Calculated properties

Calculations on an O vacancy with added N near the interface of amorphous Al2O3 on bixbyite In2O3(001) (5.2 Å into the amorphous Al2O3 from interface 1) with HSE (remark: one site in one model; the passivant doesn't stay bonded at the defect; includes a wider rearrangement of the stack; this method missed its lab check) yield an ε(+4/+3) relative to the valence band maximum of bixbyite In₂O₃ of 1.55 eV.